DFT results

crystal, system, functional, remark, change in the same atom's Si 2p binding energy on introducing the defect [eV]
model 2 of an amorphous SiO2 film on amorphous InGaZnO4, Si atom (bonded to 4 O at 1.57 to 1.78 Å; 1.9 Å from the defect's centre; 5.1 Å into the amorphous SiO2 from the interface) at an O vacancy (charge +2; 5.7 Å into the amorphous SiO2 from the interface) in a stack, HSE06 ΔSCF, atoms' shifts narrowly missed their lab check; one small model of the interface; atoms move off their sites; the frozen core made Si's shifts 12% too large in test molecules, 2.31